crystal	system	theory	remark	nearest Hf-Hf distance spanning the vacancy [Å]
an O vacancy in a stack of orthorhombic Hf0.5Zr0.5O2 between TiN(111) electrodes	4.4 Å from the electrode's outer plane at interface 1, in the orthorhombic Hf0.5Zr0.5O2, at a site bonded to 2 Hf + 1 Zr, 6.3×10¹³ per cm²	DFT-HSE06	one site in one model; includes a false magnetism of the electrode	3.13
O vacancy in a TaN(001)/monoclinic HfO₂(001)/TaN(001) stack	1.9 Å from the electrode's outer plane at interface 2, at a site bonded to 2 Hf + 1 Ta, 7.5×10¹³ per cm²	DFT-r2SCAN	one site in one model; includes another atom's leaving its site	3.19